First-principles data

Q: What does LAK give for Nb₇B₆C₃ (space group Cmmm) (r2SCAN-optimized geometry with lattice parameters a < c < b)?
A: The product ρλ of resistivity and mean free path (constant mean free path, along a) is 19.8 ×10⁻¹⁶ Ω m², the product ρλ of resistivity and mean free path (constant mean free path, along b) is 50.1 ×10⁻¹⁶ Ω m², the product ρλ of resistivity and mean free path (constant mean free path, along c) is 20.6 ×10⁻¹⁶ Ω m² and the product ρλ of resistivity and mean free path (constant mean free path, from the conductivity's mean over directions) is 25.2 ×10⁻¹⁶ Ω m².

Task: estimate the r2SCAN+SOC result for B82-Zr₂Al (r²SCAN geometry).
Answer: product ρλ of resistivity and mean free path (constant mean free path, along a) 15.4 ×10⁻¹⁶ Ω m², product ρλ of resistivity and mean free path (constant mean free path, along c) 9.40 ×10⁻¹⁶ Ω m² and product ρλ of resistivity and mean free path (constant mean free path, from the conductivity's mean over directions) 12.7 ×10⁻¹⁶ Ω m²